First-principles data

| Formula | Space group | Theory | Density of electronic states at ε_F [per eV per atom] |
|---|---|---|---|
| tetragonal Sr2Ca8Mg | P4/mmm | r2SCAN meta-GGA | 1.20 |
| orthorhombic ordered Ba0.5Ca0.5Ga | Pnma | r2SCAN meta-GGA | 0.37 |
| MoMnAl2 | P4mm | r2SCAN meta-GGA | 0.31 |
| rhombohedral Ba2PdCu | R3m | r²SCAN+rVV10 | 0.96 |
| orthorhombic CaMg2Rh | Cmcm | r2SCAN meta-GGA | 0.42 |
| tetragonal V4Ru5Pd | P4/mmm | r2SCAN meta-GGA | 0.81 |
| hexagonal ordered VTe0.5Se1.5 | P-6m2 | r²SCAN+rVV10 | 0.11 |
| monoclinic NaAgCl5 | C2/c | r²SCAN+rVV10 | 0.097 |